HSE06 run on Ag2Cu7 (11-20) surface [P-31m], film thickness 6.8 Å finished: work function Φ = 4.31 eV